Simulation summary

formula; symmetry; system; theory; remark; result
Ru7Co; Cmmm; on the lattice of Fe7Co; PBEsol; -; "D(E) averaged from about 0.2 eV below to about 0.2 eV above E_F 1.274 states/eV per atom; spin polarization ratio near the Fermi energy -12.75 %; highest spin moment of any atom 0.583 μ_B"
Sn2ZnTe3; P-3m1; -; optB86b-vdW; doubtful; D(E) averaged from about 0.2 eV below to about 0.2 eV above E_F 0.220 states/eV per atom
theta-Ga2Cu; -; -; PBEsol; -; "D(E) averaged from about 0.2 eV below to about 0.2 eV above E_F 0.332 states/eV per atom; mean magnitude of the group velocity on the Fermi surface 10.81 10⁵ m/s"
Pb2CuMgO4; P4/mmm; -; rev-vdW-DF2; -; D(E) averaged from about 0.2 eV below to about 0.2 eV above E_F 0.129 states/eV per atom
body-centered cubic Pd; -; -; LAK; -; "D(E) averaged from about 0.2 eV below to about 0.2 eV above E_F 1.405 states/eV per atom; mean magnitude of the group velocity on the Fermi surface 4.247 10⁵ m/s"
Ba2BiTaO6; P4/mmm; on the lattice of Sr2BiTaO6; r2SCAN; -; D(E) averaged from about 0.2 eV below to about 0.2 eV above E_F 0.092 states/eV per atom
HfV2O6; C222; -3% biaxial strain in the (100) plane; vdW-DF-C09; -; "D(E) averaged from about 0.2 eV below to about 0.2 eV above E_F 0.267 states/eV per atom; spin polarization ratio near the Fermi energy 95.50 %; highest spin moment of any atom 0.915 μ_B"
LaFeO2S; P4/mmm; -; WC; -; "D(E) averaged from about 0.2 eV below to about 0.2 eV above E_F 0.534 states/eV per atom; spin polarization ratio near the Fermi energy -56.38 %; highest spin moment of any atom 2.861 μ_B"